[LAK on r²SCAN geometries] amorphous InGaZnO4 with a low mass density of 4.75 g cm⁻³, O atom (of a hydroxyl; neighbours Zn at 1.91 Å (which has 3 O), Ga at 1.95 Å (4 O); H at 0.972 Å; 0.97 Å from the defect) at interstitial H (charge +1; as a hydroxyl; nearest metals Zn at 2.4 Å, Ga at 2.5 Å, Zn at 2.7 Å, Zn at 3.3 Å and Zn at 3.3 Å) (remark: such values missed their lab check; a learned potential made the glass; includes a lasting rearrangement of the glass): ¹⁷O QCC (C_Q) = 6.92 MHz, quadrupole asymmetry parameter η = 0.84